Computed values

Compound, Symmetry, Case, Theory, Remark, Result
Ba₂CrNbO₆, "Fm-3m, #225", -, PBEsol+DMFT, not the ground state, max. long-lived d moment (PM state) 2.907 μB; instantaneous d-shell moment (maximum over sites) 3.060 μB
FeIr₃Ga₂, "P4/mmm, #123", "(101) face, film 8.5 angstroms in thickness", PBEsol+DMFT, -, max. long-lived d moment (PM state) 2.824 μB; instantaneous d-shell moment (maximum over sites) 2.990 μB
BaAgCrTe3, P21/m, -, PBEsol+DMFT, -, max. long-lived d moment (PM state) 3.496 μB; instantaneous d-shell moment (maximum over sites) 3.680 μB
CrSbSe, P213, "neutral Se-on-Cr antisite, 24-atom cell", PBEsol+DMFT, -, max. long-lived d moment (PM state) 3.648 μB; instantaneous d-shell moment (maximum over sites) 3.826 μB
FePt₂, "I4₁/amd, #141", "(101) face, film 7.6 angstroms in thickness", PBEsol+DMFT, -, max. long-lived d moment (PM state) 2.984 μB; instantaneous d-shell moment (maximum over sites) 3.095 μB
Y₂Mo₂O₇, "I4₁/amd, #141", -, PBEsol+DMFT, -, max. long-lived d moment (PM state) 1.640 μB; instantaneous d-shell moment (maximum over sites) 2.130 μB
Fe₃CuSb₁₂, "R-3, #148", -, PBEsol+DMFT, -, max. long-lived d moment (PM state) 0.469 μB; instantaneous d-shell moment (maximum over sites) 1.697 μB
TiVN, P21/c, "(100) surface, 10.0 Å film", PBEsol+DMFT, -, max. long-lived d moment (PM state) 0.231 μB; instantaneous d-shell moment (maximum over sites) 1.828 μB; quasi-particle mass in units of the bare band mass 1.244
Pd₄Al₇Co, "Amm2, #38", pair in the middle configuration, PBEsol+DMFT, -, max. long-lived d moment (PM state) 1.450 μB; instantaneous d-shell moment (maximum over sites) 1.820 μB
δ1-MoN, -, "scandium substituting for molybdenum (ScMo), 25% Sc substitution", PBEsol+DMFT, -, max. long-lived d moment (PM state) 0.098 μB; instantaneous d-shell moment (maximum over sites) 1.665 μB
Heusler MnFe₂Al, "Fm-3m, #225", "platinum substituting for aluminum (PtAl), 12.5% Pt substitution", PBEsol+DMFT, not the ground state, max. long-lived d moment (PM state) 2.431 μB; instantaneous d-shell moment (maximum over sites) 2.865 μB
L21 Co₂FeSi, -, "lithium substituting for iron (LiFe), 1-in-8 replacement", PBEsol+DMFT, -, max. long-lived d moment (PM state) 2.547 μB; instantaneous d-shell moment (maximum over sites) 2.750 μB
NbV₄Pt₅, "P4/mmm, #123", -, PBEsol+DMFT, -, max. long-lived d moment (PM state) 0.373 μB; instantaneous d-shell moment (maximum over sites) 1.954 μB
Zn₂In₃MnS₈, "R-3m, #166", -, PBEsol+DMFT, -, max. long-lived d moment (PM state) 3.980 μB; instantaneous d-shell moment (maximum over sites) 4.102 μB
Ta₃V₂N₅, "P-6m2, #187", "carbon substituting for nitrogen (C_N) (site 1 of 3), 1-in-20 replacement", PBEsol+DMFT, -, max. long-lived d moment (PM state) 0.111 μB; instantaneous d-shell moment (maximum over sites) 1.694 μB
B2 RuAl, Pm-3m, "Mg substituting for Al, 1 in 16", PBEsol+DMFT, -, max. long-lived d moment (PM state) 0.150 μB; instantaneous d-shell moment (maximum over sites) 1.419 μB
Sr₂RhGa₆, "P-3m1, #164", -, PBEsol+DMFT, -, max. long-lived d moment (PM state) 0.037 μB; instantaneous d-shell moment (maximum over sites) 1.160 μB; quasi-particle mass in units of the bare band mass 1.021
CaNi4O8, R-3m, "F substituting for O (site 1 of 2), 1 in 16", PBEsol+DMFT, -, max. long-lived d moment (PM state) 1.769 μB; instantaneous d-shell moment (maximum over sites) 1.838 μB
ε-InSe, -, "nickel substituting for indium (NiIn) (site 2 of 2), 1-in-16 replacement", PBEsol+DMFT, -, max. long-lived d moment (PM state) 0.727 μB; instantaneous d-shell moment (maximum over sites) 1.058 μB
NiBi₂F₈, "C2/m, #12", "free-standing 2D crystal, thickness 1 layer", PBEsol+DMFT, not the ground state, max. long-lived d moment (PM state) 1.939 μB; instantaneous d-shell moment (maximum over sites) 1.954 μB
CoPd2, C2/m, "(001) surface, 11.9 Å film", PBEsol+DMFT, -, max. long-lived d moment (PM state) 1.790 μB; instantaneous d-shell moment (maximum over sites) 1.978 μB
L12 Ni₃Al, -, -, PBEsol+DMFT, -, max. long-lived d moment (PM state) 0.157 μB; instantaneous d-shell moment (maximum over sites) 0.999 μB
FePd₂S₂, "Ibam, #72", -, PBEsol+DMFT, -, max. long-lived d moment (PM state) 0.407 μB; instantaneous d-shell moment (maximum over sites) 1.806 μB; quasi-particle mass in units of the bare band mass 1.427
Fe₄Al₃Si, "P4/mmm, #123", -, PBEsol+DMFT, -, max. long-lived d moment (PM state) 0.530 μB; instantaneous d-shell moment (maximum over sites) 1.695 μB
Ti₆Al₂C, "Fm-3m, #225", -, PBEsol+DMFT, -, max. long-lived d moment (PM state) 0.268 μB; instantaneous d-shell moment (maximum over sites) 1.634 μB; quasi-particle mass in units of the bare band mass 1.227
BaMnZnF6, P312, "neutral F vacancy, 27-atom cell", PBEsol+DMFT, -, max. long-lived d moment (PM state) 4.923 μB; instantaneous d-shell moment (maximum over sites) 4.930 μB
delafossite PdCoO₂, "R-3m, #166", "scandium substituting for cobalt (ScCo), 1-in-7 replacement", PBEsol+DMFT, -, max. long-lived d moment (PM state) 0.083 μB; instantaneous d-shell moment (maximum over sites) 1.043 μB
c-Zr₃N₄, -, "rhodium substituting for zirconium (RhZr), 1-in-12 replacement", PBEsol+DMFT, -, max. long-lived d moment (PM state) 0.129 μB; instantaneous d-shell moment (maximum over sites) 1.259 μB
HfFeGe, "P4/nmm, #129", -, PBEsol+DMFT, -, max. long-lived d moment (PM state) 0.195 μB; instantaneous d-shell moment (maximum over sites) 1.714 μB; quasi-particle mass in units of the bare band mass 1.258
Nb₆Mn₇, "R-3m, #166", "(10-11) face, film 4.1 angstroms in thickness", PBEsol+DMFT, -, max. long-lived d moment (PM state) 1.629 μB; instantaneous d-shell moment (maximum over sites) 2.538 μB; quasi-particle mass in units of the bare band mass 1.866
CaMn₄Al₈, "I4/mmm, #139", -, PBEsol+DMFT, not the ground state, max. long-lived d moment (PM state) 1.214 μB; instantaneous d-shell moment (maximum over sites) 2.274 μB
Ru₂Co₅Ni₃, "P3m1, #156", -, PBEsol+DMFT, -, max. long-lived d moment (PM state) 1.043 μB; instantaneous d-shell moment (maximum over sites) 1.703 μB